Simulation summary

1. tetragonal SrRhGe₃ (space group I4mm, no. 107): r²SCAN nearest neighbours (Rh–Ge) 2.43 Å, nearest neighbours (Sr–Ge) 3.28 Å
2. BaSr2O3 (space group P-3m1): r²SCAN nearest neighbours (Sr–O) 2.61 Å, nearest neighbours (Ba–O) 2.72 Å
3. clinopyroxene SrMnGe₂O₆: r²SCAN+U nearest neighbours (Ge–O) 1.72 Å, nearest neighbours (Mn–O) 2.16 Å, nearest neighbours (Sr–O) 2.53 Å
4. hexagonal SrIn₂As₂ (space group P6₃/mmc, no. 194): r²SCAN+rVV10 nearest neighbours (In–As) 2.71 Å, nearest neighbours (Sr–As) 3.14 Å
5. rhombohedral SrMo(BO₃)₂ (space group R3̄, no. 148): r²SCAN+U nearest neighbours (B–O) 1.38 Å, nearest neighbours (Mo–O) 2.04 Å, nearest neighbours (Sr–O) 2.53 Å
6. orthorhombic Ba₃ThSe₇ (space group Imm2, no. 44): r²SCAN+rVV10 nearest neighbours (Se–Se) 2.38 Å, nearest neighbours (Th–Se) 2.94 Å, nearest neighbours (Ba–Se) 3.28 Å
7. tetragonal MgAs₄ (space group P4₁2₁2, no. 92): r²SCAN nearest neighbours (As–As) 2.42 Å, nearest neighbours (Mg–As) 2.73 Å
8. cubic Sr₃Cr₂Ge₃O₁₂ (space group Ia3̄d, no. 230): r²SCAN+U nearest neighbours (Ge–O) 1.77 Å, nearest neighbours (Cr–O) 2.02 Å, nearest neighbours (Sr–O) 2.47 Å
9. rhombohedral Sr₃SmRhO₆ (space group R3̄c, no. 167): r²SCAN nearest neighbours (Rh–O) 2.09 Å, nearest neighbours (Sm–O) 2.33 Å, nearest neighbours (Sr–O) 2.55 Å
10. tetragonal RbSn₂Br₅ (space group I4/mcm, no. 140): r²SCAN+rVV10 nearest neighbours (Sn–Br) 2.76 Å, nearest neighbours (Rb–Br) 3.55 Å
11. monoclinic Ag₂CdSiTeS₃ (space group Cm, no. 8): r²SCAN nearest neighbours (Si–S) 2.13 Å, nearest neighbours (Si–Te) 2.52 Å, nearest neighbours (Ag–S) 2.55 Å, nearest neighbours (Cd–S) 2.57 Å
12. B8 BeTe: r²SCAN nearest neighbours (Be–Te) 2.69 Å
13. BaSrAs2 (space group P-62m): r²SCAN+rVV10 nearest neighbours (As–As) 2.51 Å, nearest neighbours (Sr–As) 3.18 Å, nearest neighbours (Ba–As) 3.29 Å
14. monoclinic LaCO (space group C2/m, no. 12): r²SCAN nearest neighbours (C–C) 1.25 Å, nearest neighbours (La–O) 2.40 Å
15. orthorhombic RbGd₂CuS₄ (space group Cmcm, no. 63): r²SCAN nearest neighbours (Cu–S) 2.33 Å, nearest neighbours (Gd–S) 2.73 Å, nearest neighbours (Rb–S) 3.23 Å
16. rhombohedral Sr₂CuO₂Br (space group R3̄m, no. 166): r²SCAN nearest neighbours (Cu–O) 1.79 Å, nearest neighbours (Sr–O) 2.42 Å, nearest neighbours (Sr–Br) 3.27 Å
17. monoclinic La₂CuP₂O (space group C2/m, no. 12): r²SCAN nearest neighbours (P–P) 2.22 Å, nearest neighbours (Cu–P) 2.31 Å, nearest neighbours (La–O) 2.37 Å
18. orthorhombic Ba₄MgSi₂N₆ (space group Fddd, no. 70): r²SCAN nearest neighbours (Si–N) 1.74 Å, nearest neighbours (Mg–N) 2.17 Å, nearest neighbours (Ba–N) 2.64 Å
19. monoclinic Li₂SeO₄·H₂O (space group P2₁, no. 4): r²SCAN nearest neighbours (H–O) 0.97 Å, nearest neighbours (Se–O) 1.64 Å, nearest neighbours (Li–O) 1.92 Å
20. SiAs4Se8 (space group F-43m): r²SCAN+rVV10 nearest neighbours (Si–Se) 2.28 Å, nearest neighbours (As–Se) 2.56 Å
21. perite PbBiO₂Cl: r²SCAN nearest neighbours (Bi–O) 2.23 Å, nearest neighbours (Pb–O) 2.44 Å, nearest neighbours (Pb–Cl) 3.29 Å
22. BiIn2S4 (space group Imma): r²SCAN+rVV10 nearest neighbours (In–S) 2.56 Å, nearest neighbours (Bi–S) 2.82 Å
23. SrTiV2O8 (space group C2/m): r²SCAN nearest neighbours (V–O) 1.65 Å, nearest neighbours (Ti–O) 1.92 Å, nearest neighbours (Sr–O) 2.56 Å
24. defect chalcopyrite CdAl₂Se₄ (space group I4̄, no. 82): r²SCAN+rVV10 nearest neighbours (Al–Se) 2.40 Å, nearest neighbours (Cd–Se) 2.65 Å